With r2SCAN, we obtain for pyrochlore Ho2Ti2O7 (no spin) a formation enthalpy of -3.67 eV/atom.

With r²SCAN+rVV10, we obtain for AcCuTeSe (P21/c) a formation enthalpy of -1.43 eV/atom.